{"formula": "polar orthorhombic hafnium(IV) oxide", "sg": "Pca21", "case": "point defect Al_Hf, using elemental reference phases for the atomic chemical potentials", "xc": "r2SCAN with HSE06 band edges", "remark": "not checked against measurements", "formation energy with Fermi level in mid gap [eV]": 3.30, "most stable charge with Fermi level in mid gap [e]": -1}
{"formula": "conversion of Ta(NH3)F2* to Ta(NH2)(HF)F* on N-terminated ε-TaN(10-11)", "xc": "r2SCAN+rVV10//rev-vdW-DF2", "remark": "this method puts whole depositions too far uphill", "reaction energy (each species adsorbed separately) [eV]": 1.31}